Calculated properties

RuSiTa (Pnma, orthorhombic); DFT-r2SCAN; density: 11.73 g/cm3; mean nearest-neighbour (NN) spacing: 2.494 angstrom; unit-cell parameter a: 6.302 angstrom; lattice parameter b: 3.843 angstrom; cell length c: 7.248 angstrom; ⟨d⟩ from the Ru site to its 12 NNs: 2.733 angstrom
S₂Sc₂Se (Immm, orthorhombic); DFT-PBEsol; electron effective mass: 0.42 m0
MgMn₂NP (Cmcm, orthorhombic); DFT-PBEsol; atomic volume: 11 Å³ per atom
FeInY (C2/m, monoclinic), at 2 GPa; DFT-PBEsol; total magnetic moment per atom: 0.1 Bohr magnetons per atom